Calculated properties

Crystal & Symmetry & System & Functional & Result \\
\hline
rhombohedral AlN$_2$Sc & R$\bar{3}$m & - & r2SCAN & computed minimum direct energy gap 3.021 eV \\
monoclinic NiPS$_3$ & C2/m & +1% uniaxial strain along [100] & MACE-MPA-0+D3(BJ) (machine-learned potential) & energy difference ΔE with respect to the unstrained lattice 0.579 meV per atom; uniaxial normal stress (compression negative) 1.013 GPa \\